Computed values

When an In atom (bonded to 5 O; 3.51 Å from the defect) at an O vacancy holding two H (charge 0; as two H on metals; the missing O was bonded to 2 In and 1 Zn; nearest metals Zn at 2.0 Å, In at 2.2 Å, In at 2.5 Å, Zn at 2.7 Å and In at 3.5 Å) in amorphous In-Zn oxide (In:Zn = 5:1) is calculated with HSE06 on r²SCAN geometries (remark: such values missed their lab check, which had only other elements; a learned potential made the glass; includes a lasting rearrangement of the glass), the quadrupole coupling C_Q of ¹¹⁵In is -188 MHz.

When an In atom (with a share of the trapped electrons; neighbours O at 2.07 and 2.07 Å; nearest metal Zn at 2.67 Å; 3.11 Å from the defect) at interstitial H (charge -1; as a hydroxyl; nearest metals Ga at 2.3 Å, In at 2.7 Å, Zn at 2.7 Å, In at 2.9 Å and In at 3.0 Å) in amorphous mixed oxide of indium, gallium and zinc in the atomic proportions 2:1:3 is calculated with LAK on r²SCAN geometries (remark: such values missed their lab check, which had only other elements; a learned potential made the glass; the structure isn't a minimum in HSE06; it may ionize in a larger cell; metals trap two of the electrons, and in HSE06 such forms are almost never as stable as charge +1), the quadrupole coupling C_Q of ¹¹⁵In is 550 MHz and the field-gradient asymmetry η is 0.61.

We ran r2SCAN meta-GGA on an In atom (with a share of the trapped electrons; neighbours O at 2.12, 2.15 and 2.26 Å; nearest metal Zn at 2.80 Å; 1.91 Å from the defect) at an O vacancy (charge 0; the missing O was bonded to 2 In and 2 Zn; nearest metals Zn at 1.8 Å, In at 1.9 Å, Zn at 2.1 Å, In at 2.4 Å and Ga at 3.4 Å) in amorphous mixed oxide of indium, gallium and zinc in the atomic proportions 4:2:3 (remark: such values missed their lab check, which had only other elements; a learned potential made the glass) and found that its quadrupole coupling C_Q of ¹¹⁵In is 314 MHz and its field-gradient asymmetry η is 0.35.

We ran r2SCAN meta-GGA on an In atom (bonded to 6 O at 2.03 to 2.43 Å) in In-Ga-O in the amorphous phase (In:Ga at. ratio 1:5) (defect-free, melt-quenched sample 8) (remark: such values missed their lab check, which had only other elements; a learned potential made the glass) and found that its quadrupole coupling C_Q of ¹¹⁵In is -306 MHz and its field-gradient asymmetry η is 0.79.

We ran HSE06 on r²SCAN geometries on an In atom (bonded to 5 O at 2.11 to 2.34 Å) in In-Ga-O in the amorphous phase (In:Ga at. ratio 1:2) (defect-free, melt-quenched sample 6) (remark: such values missed their lab check, which had only other elements; a learned potential made the glass) and found that its quadrupole coupling C_Q of ¹¹⁵In is 237 MHz.

We ran r2SCAN meta-GGA on an In atom (bonded to 5 O at 2.08 to 2.18 Å) in In-Zn-O in the amorphous phase (In:Zn at. ratio 1:2) (defect-free, melt-quenched sample 6) (remark: such values missed their lab check, which had only other elements; a learned potential made the glass) and found that its quadrupole coupling C_Q of ¹¹⁵In is 154 MHz and its field-gradient asymmetry η is 0.85.

When an In atom (with a share of the trapped electrons; neighbours O at 2.17, 2.26, 2.27 and 2.43 Å; nearest metal Zn at 2.80 Å; 1.64 Å from the defect) at an O vacancy (charge 0; the missing O was bonded to 1 In and 2 Zn; nearest metals Zn at 1.6 Å, In at 1.6 Å, Zn at 1.9 Å, Ga at 3.4 Å and Ga at 3.6 Å) in amorphous In-Ga-Zn oxide (In:Ga:Zn = 1:2:1) is calculated with LAK on r²SCAN geometries (remark: such values missed their lab check, which had only other elements; a learned potential made the glass), the quadrupole coupling C_Q of ¹¹⁵In is -270 MHz and the field-gradient asymmetry η is 0.80.

When an In atom (bonded to 5 O; to 6 O without the defect; 2.82 Å from the defect) at interstitial H (charge +1; as a hydroxyl; nearest metals Zn at 2.5 Å, In at 2.8 Å, In at 2.9 Å, In at 3.0 Å and In at 3.0 Å) in amorphous In-Ga-Zn oxide (In:Ga:Zn = 10:1:1) is calculated with HSE06 on r²SCAN geometries (remark: such values missed their lab check, which had only other elements; a learned potential made the glass; the structure isn't a minimum in HSE06; includes a lasting rearrangement of the glass), the quadrupole coupling C_Q of ¹¹⁵In is 283 MHz.

We ran r2SCAN meta-GGA on an In atom (bonded to 6 O at 2.06 to 2.65 Å) in In-Ga-O in the amorphous phase (In:Ga at. ratio 2:1) (defect-free, melt-quenched sample 8) (remark: such values missed their lab check, which had only other elements; a learned potential made the glass; the sign means little, as η is near 1) and found that its quadrupole coupling C_Q of ¹¹⁵In is 220 MHz and its field-gradient asymmetry η is 0.94.

When an In atom (with a share of the trapped electrons; neighbours O at 2.06, 2.15, 2.28 and 2.52 Å; nearest metal In at 2.83 Å; 3.98 Å from the defect) at interstitial H (charge -1; as a hydroxyl; nearest metals In at 2.6 Å, In at 2.7 Å, In at 2.9 Å, In at 3.2 Å and In at 3.2 Å) in amorphous In2O3 is calculated with r2SCAN meta-GGA (remark: such values missed their lab check, which had only other elements; a learned potential made the glass; metals trap two of the electrons, and in HSE06 such forms are almost never as stable as charge +1; includes a lasting rearrangement of the glass), the quadrupole coupling C_Q of ¹¹⁵In is 306 MHz and the field-gradient asymmetry η is 0.67.

When an In atom (bonded to 6 O; 3.95 Å from the defect) at an O vacancy with one H 2.5 Å away (charge -1; as H on metal; the missing O was bonded to 4 In; the metals nearest to the vacant site are In at 1.9 Å, In at 2.0 Å, In at 2.0 Å, In at 2.4 Å and In at 3.7 Å) in amorphous mixed oxide of indium, gallium and zinc in the atomic proportions 4:1:1 is calculated with HSE06 on r²SCAN geometries (remark: such values missed their lab check, which had only other elements; a learned potential made the glass; the structure isn't a minimum in HSE06; it may ionize in a larger cell; metals trap two of the electrons, and in HSE06 such forms are almost never as stable as charge +1; includes a lasting rearrangement of the glass), the quadrupole coupling C_Q of ¹¹⁵In is 113 MHz.

When an In atom (bonded to 5 O; 3.33 Å from the defect) at interstitial H (charge +1; as a hydroxyl; nearest metals Zn at 2.4 Å, In at 2.6 Å, In at 2.7 Å, In at 2.7 Å and Zn at 3.0 Å) in amorphous In-Zn oxide (In:Zn = 2:1) is calculated with r2SCAN meta-GGA (remark: such values missed their lab check, which had only other elements; a learned potential made the glass; includes a lasting rearrangement of the glass), the quadrupole coupling C_Q of ¹¹⁵In is -207 MHz and the field-gradient asymmetry η is 0.74.

When an In atom (bonded to 5 O and 1 H; to 6 O without the defect; 2.44 Å from the defect) at interstitial H (charge -1; as H on metal; nearest metals Zn at 1.7 Å, Zn at 2.0 Å, In at 2.4 Å, In at 2.8 Å and Ga at 3.6 Å) in amorphous mixed oxide of indium, gallium and zinc in the atomic proportions 2:3:1 is calculated with HSE06 on r²SCAN geometries (remark: such values missed their lab check, which had only other elements; a learned potential made the glass; usually not the lowest form at this charge; includes a lasting rearrangement of the glass), the quadrupole coupling C_Q of ¹¹⁵In is 203 MHz.

When an In atom (bonded to 5 O and 1 H; to 5 O without the defect; 1.90 Å from the defect) at an O vacancy holding one H (charge -1; as H on metal; the missing O was bonded to 1 In, 1 Ga and 1 Zn; nearest metals Ga at 1.5 Å, In at 1.8 Å, Zn at 2.3 Å, In at 3.4 Å and Ga at 3.6 Å) in amorphous In-Ga-Zn oxide (In:Ga:Zn = 1:4:1) is calculated with LAK on r²SCAN geometries (remark: such values missed their lab check, which had only other elements; a learned potential made the glass; metals trap two of the electrons, and in HSE06 such forms are almost never as stable as charge +1), the quadrupole coupling C_Q of ¹¹⁵In is -114 MHz.

When an In atom (bonded to 5 O and 1 H; to 6 O without the defect; 2.03 Å from the defect) at an O vacancy holding one H (charge -1; as H on metal; the missing O was bonded to 4 In; nearest metals In at 1.8 Å, In at 1.9 Å, In at 2.1 Å, In at 2.8 Å and Ga at 3.7 Å) in amorphous In-Ga-Zn oxide (In:Ga:Zn = 5:1:3) is calculated with LAK on r²SCAN geometries (remark: such values missed their lab check, which had only other elements; a learned potential made the glass; it may ionize in a larger cell; metals trap two of the electrons, and in HSE06 such forms are almost never as stable as charge +1), the quadrupole coupling C_Q of ¹¹⁵In is -156 MHz.

When an In atom (bonded to 5 O; to 6 O without the defect; 3.64 Å from the defect) at an O vacancy holding one H (charge +1; as H on metal; the missing O was bonded to 2 In and 2 Zn; nearest metals Zn at 1.5 Å, In at 2.2 Å, In at 2.3 Å, Zn at 2.3 Å and Zn at 3.4 Å) in amorphous mixed oxide of indium, gallium and zinc in the atomic proportions 3:1:1 is calculated with r2SCAN meta-GGA (remark: such values missed their lab check, which had only other elements; a learned potential made the glass), the quadrupole coupling C_Q of ¹¹⁵In is 224 MHz and the field-gradient asymmetry η is 0.53.

We ran r2SCAN meta-GGA on an In atom (bonded to 5 O; 3.64 Å from the defect) at an O vacancy (charge +2; the missing O was bonded to 1 In, 1 Ga and 1 Zn; nearest metals Ga at 2.1 Å, Zn at 2.1 Å, In at 2.2 Å, Ga at 3.1 Å and Ga at 3.3 Å) in amorphous mixed oxide of indium, gallium and zinc in the atomic proportions 3:2:1 (remark: such values missed their lab check, which had only other elements; a learned potential made the glass) and found that its quadrupole coupling C_Q of ¹¹⁵In is -216 MHz and its field-gradient asymmetry η is 0.83.

We ran HSE06 on r²SCAN geometries on an In atom (bonded to 5 O and 1 H; to 5 O without the defect; 2.32 Å from the defect) at an O vacancy holding one H (charge -1; as H on metal; the missing O was bonded to 4 In; nearest metals In at 1.7 Å, In at 2.3 Å, In at 2.4 Å, In at 2.7 Å and In at 3.2 Å) in In-Ga-O in the amorphous phase (In:Ga at. ratio 3:1) (remark: such values missed their lab check, which had only other elements; a learned potential made the glass; it may ionize in a larger cell; metals trap two of the electrons, and in HSE06 such forms are almost never as stable as charge +1; the sign means little, as η is near 1) and found that its quadrupole coupling C_Q of ¹¹⁵In is -175 MHz.

When an In atom (bonded to 6 O; 3.60 Å from the defect) at an O vacancy holding one H (charge +1; as H on metal; the missing O was bonded to 3 In and 1 Zn; nearest metals Zn at 1.8 Å, In at 2.2 Å, In at 2.3 Å, In at 2.8 Å and In at 2.9 Å) in amorphous In-Zn oxide (In:Zn = 1:1) is calculated with r2SCAN meta-GGA (remark: such values missed their lab check, which had only other elements; a learned potential made the glass), the quadrupole coupling C_Q of ¹¹⁵In is 231 MHz and the field-gradient asymmetry η is 0.27.

We ran LAK on r²SCAN geometries on an In atom (bonded to 5 O; 3.90 Å from the defect) at an O vacancy with one H 2.6 Å away (charge -1; as H on metal; the missing O was bonded to 2 In and 1 Ga; the metals nearest to the vacant site are Ga at 1.6 Å, In at 1.9 Å, In at 2.0 Å, Ga at 3.6 Å and In at 3.7 Å) in In-Ga-O in the amorphous phase (In:Ga at. ratio 1:1) (remark: such values missed their lab check, which had only other elements; a learned potential made the glass; metals trap two of the electrons, and in HSE06 such forms are almost never as stable as charge +1) and found that its quadrupole coupling C_Q of ¹¹⁵In is -156 MHz.

We ran HSE06 on r²SCAN geometries on an In atom (bonded to 5 O at 2.10 to 2.29 Å) in amorphous mixed oxide of indium, gallium and zinc in the atomic proportions 5:1:6 (defect-free, melt-quenched sample 6) (remark: such values missed their lab check, which had only other elements; a learned potential made the glass) and found that its quadrupole coupling C_Q of ¹¹⁵In is -239 MHz.

When an In atom (bonded to 6 O at 2.10 to 2.48 Å) in amorphous mixed oxide of indium, gallium and zinc in the atomic proportions 2:1:1 (defect-free, melt-quenched sample 8) is calculated with HSE06 on r²SCAN geometries (remark: such values missed their lab check, which had only other elements; a learned potential made the glass), the quadrupole coupling C_Q of ¹¹⁵In is 114 MHz.

When an In atom (bonded to 5 O at 2.04 to 2.30 Å) in amorphous mixed oxide of indium, gallium and zinc in the atomic proportions 1:1:4 (defect-free, melt-quenched sample 5) is calculated with HSE06 on r²SCAN geometries (remark: such values missed their lab check, which had only other elements; a learned potential made the glass), the quadrupole coupling C_Q of ¹¹⁵In is -85 MHz.

We ran HSE06 on r²SCAN geometries on an In atom (bonded to 6 O; to 5 O without the defect; 2.73 Å from the defect) at an O vacancy holding one H (charge +1; as H on metal; the missing O was bonded to 2 In and 1 Zn; nearest metals In at 2.1 Å, Zn at 2.5 Å, Zn at 2.6 Å, In at 2.7 Å and Zn at 3.2 Å) in amorphous mixed oxide of indium, gallium and zinc in the atomic proportions 2:1:2 (remark: such values missed their lab check, which had only other elements; a learned potential made the glass) and found that its quadrupole coupling C_Q of ¹¹⁵In is 315 MHz.

We ran r2SCAN meta-GGA on an In atom (with a share of the trapped electrons; neighbours O at 2.19, 2.22, 2.23 and 2.23 Å; nearest metal Zn at 3.05 Å; 2.12 Å from the defect) at an O vacancy (charge 0; the missing O was bonded to 1 In and 3 Zn; nearest metals In at 2.1 Å, Zn at 2.2 Å, Zn at 2.5 Å, Zn at 2.7 Å and Zn at 3.1 Å) in In-Zn-O in the amorphous phase (In:Zn at. ratio 1:5) (remark: such values missed their lab check, which had only other elements; a learned potential made the glass; it may ionize in a larger cell) and found that its quadrupole coupling C_Q of ¹¹⁵In is 92 MHz and its field-gradient asymmetry η is 0.44.

When an In atom (bonded to 5 O at 2.03 to 2.47 Å) in amorphous In-Ga-Zn oxide (In:Ga:Zn = 1:3:2) (defect-free, quenched sample 6) is calculated with HSE06 on r²SCAN geometries (remark: such values missed their lab check, which had only other elements; a learned potential made the glass), the quadrupole coupling C_Q of ¹¹⁵In is -401 MHz.